Computed values

compound; case; functional; remark; result
bare Si0.5Ge0.5(100), with buckled dimers (p(2×2)); one impact of a neutral 15 eV Ar atom, incident along the normal, aimed at a point 0.1 Å from the middle of the widest gap between the top atoms, on a line that passes 0.51 Å from Ge 2.9 Å below the top and 1.52 Å from Ge 4.3 Å below the top, slab at 0 K, at the moment of the greatest force on the projectile; r2SCAN molecular dynamics; one trajectory, not a mean; "F_net on the projectile 15.0 eV/Å; separation between the projectile and its nearest Ge neighbour 1.90 Å; height of the topmost host atom minus that of the projectile 1.28 Å; kinetic energy carried by the projectile 2.50 eV"
Si(100)-(2×1), with one F on each dimer atom; one impact of a neutral 50 eV Ar atom, incident at 55° from the normal, on a line that passes 1.84 Å from F 1.5 Å above the top and 1.23 Å from F 1.5 Å above the top, slab at 0 K, at the moment of the greatest force on the projectile; r2SCAN molecular dynamics; one trajectory, not a mean; "F_net on the projectile 30.9 eV/Å; separation between the projectile and its nearest Si neighbour 1.60 Å; height of the topmost host atom minus that of the projectile -0.56 Å; kinetic energy carried by the projectile 23.60 eV"
low-cristobalite SiO2(101) functionalized with 2.4 Me3SiO and 2.4 OH per square nanometre; one impact of a neutral 25 eV Ar atom, incident along the normal, aimed at a point 0.1 Å from the highest Si atom, on a line that passes 0.87 Å from H 2.2 Å above the top and 1.28 Å from C 1.2 Å above the top, slab at 0 K, at the moment of the greatest force on the projectile; r2SCAN molecular dynamics; one trajectory, not a mean; "F_net on the projectile 27.9 eV/Å; separation between the projectile and its nearest Si neighbour 1.64 Å; height of the topmost host atom minus that of the projectile -1.43 Å"
GaN(0001) with 0.75 ML Cl (three per four top-layer Ga atoms); one impact of a neutral 50 eV Ar atom, incident along the normal, aimed at a point 0.1 Å from the highest atom, which is Cl, on a line that passes 0.13 Å from Cl 2.1 Å above the top and 0.40 Å from Ga at the top, slab at 0 K, at the moment of the greatest force on the projectile; r2SCAN molecular dynamics; one trajectory, not a mean; "F_net on the projectile 75.6 eV/Å; separation between the projectile and its nearest Cl neighbour 1.35 Å; height of the topmost host atom minus that of the projectile -3.21 Å; kinetic energy carried by the projectile 13.02 eV"
two-dimensional WSe2 monolayer; one impact of a neutral 25 eV Ar atom, incident along the normal, on a line that passes 1.12 Å from Se at the top and 1.16 Å from W 1.7 Å below the top, slab at 0 K, at the moment of the greatest force on the projectile; r2SCAN molecular dynamics; one trajectory, not a mean; "F_net on the projectile 27.0 eV/Å; separation between the projectile and its nearest Se neighbour 1.74 Å; height of the topmost host atom minus that of the projectile -1.10 Å; kinetic energy carried by the projectile 11.17 eV"